Within PET-MAD-S 1.6+D3(BJ) (machine-learned potential), ordered Al$_{0.5}$Ga$_{0.5}$N (P3m1) (P3m1-ordered, unlike-pair fraction 38%) is found to have a total energy with respect to the P3m1 configuration with 25% unlike-atom pairs of -0.164 meV/atom. Ti$_2$Si$_2$MoC$_5$ (P3m1) (P3m1-ordered, unlike-pair fraction 12%) was studied in LDA (remark: doubtful: it includes the strain energy of another functional's geometry), where its total energy with respect to the P3m1 configuration with 25% unlike-atom pairs equals 11.65 meV/atom. Within PET-OMat-S (machine-learned potential), In2NP (P3m1) (P3m1 order with 38% unlike pairs) is found to have a total energy with respect to the P3m1 configuration with 25% unlike-atom pairs of 6.021 meV/atom. Within PET-MAD-S 1.6 (machine-learned potential), Sn$_3$SSe$_3$Te$_2$ (P3m1) (P3m1-ordered, unlike-pair fraction 12%) (remark: doubtful: it includes the strain energy of another functional's geometry) is found to have a total energy with respect to the P3m1 configuration with 25% unlike-atom pairs of -0.566 meV/atom. Within TPSS, Cd5Hg3S8 (P3m1) (P3m1 order with 12% unlike pairs) (remark: doubtful: it includes the strain energy of another functional's geometry) is found to have a total energy with respect to the P3m1 configuration with 25% unlike-atom pairs of -0.611 meV/atom. Within HSE06, Sc2BiSb (P-6m2) (remark: doubtful: it includes the strain energy of another functional's geometry) is found to have a total energy with respect to the P3m1 configuration with 25% unlike-atom pairs of 0.032 meV/atom. ordered GaP$_{0.5}$Sb$_{0.5}$ (P3m1) (P3m1-ordered, unlike-pair fraction 38%) was studied in r2SCAN+D3(BJ) (remark: doubtful: it includes the strain energy of another functional's geometry), where its total energy with respect to the P3m1 configuration with 25% unlike-atom pairs equals 1.733 meV/atom.